According to r2SCAN+rVV10, Bi2SbSe3 [No. 164] has a bulk modulus of 35 GPa. At the r2SCAN level, MgInGa2 [P4/mmm] shows a bulk modulus of 53 GPa. According to r2SCAN, HfZr2N [Immm] has a bulk modulus of 148 GPa. At the r2SCAN+rVV10 level, La2AuInTe5 [Cmc21] shows a bulk modulus of 49 GPa. At the r2SCAN level, Ca8Sn2Ge (calcium tin germanide) [No. 12] shows a bulk modulus of 28 GPa. According to r2SCAN, ZnS [P3m1] has a bulk modulus of 78 GPa. In the lab, ZnS (phase not stated) shows a bulk modulus of 80.41 GPa (273 K). According to r2SCAN, LaPtAg2 intermetallic [No. 63] has a bulk modulus of 93 GPa. According to r2SCAN, Ti4N3 (titanium nitride) [No. 65] has a bulk modulus of 240 GPa. At the r2SCAN level, AlSnTaO6 (aluminum tin tantalum oxide) [No. 163] shows a bulk modulus of 221 GPa. According to r2SCAN, LiZnAlF6 (lithium zinc aluminum fluoride) [No. 163] has a bulk modulus of 59 GPa. At the r2SCAN level, TaNb6In intermetallic [No. 200] shows a bulk modulus of 174 GPa. At the r2SCAN level, Y3Sc2Al3O12 garnet shows a bulk modulus of 171 GPa. According to r2SCAN, CeRu4Sn6 intermetallic [No. 121] has a bulk modulus of 126 GPa. According to r2SCAN, LaRhPtAs2 (lanthanum rhodium platinum arsenide) [No. 129] has a bulk modulus of 138 GPa. According to r2SCAN+rVV10, Gd2Te3 (gadolinium telluride) [No. 62] has a bulk modulus of 56 GPa. According to r2SCAN, Ta4NbW4 intermetallic [No. 139] has a bulk modulus of 245 GPa. According to r2SCAN+rVV10, rock salt LiI has a bulk modulus of 23 GPa. In experiments on it, the bulk modulus is 18.8 GPa (NaCl type, mean cation polyhedral modulus, equals crystal's by symmetry). According to r2SCAN, MgRhAu2 intermetallic [No. 123] has a bulk modulus of 150 GPa. At the r2SCAN+rVV10 level, La4GeBiSe2 [P2/m] shows a bulk modulus of 63 GPa. At the r2SCAN level, Sm-type Tm shows a bulk modulus of 45 GPa. In the lab, Tm (hcp, P63/mmc) shows a bulk modulus of 44.5 GPa (300 K). At the r2SCAN level, ScSbO4 [P21/c] shows a bulk modulus of 195 GPa. At the r2SCAN level, SrNbSi2O7 [No. 5] shows a bulk modulus of 144 GPa. At the r2SCAN level, CoRh2Ga4 [R-3m] shows a bulk modulus of 157 GPa. At the r2SCAN+rVV10 level, C10H16CaCuO10 [P-1] shows a bulk modulus of 22 GPa.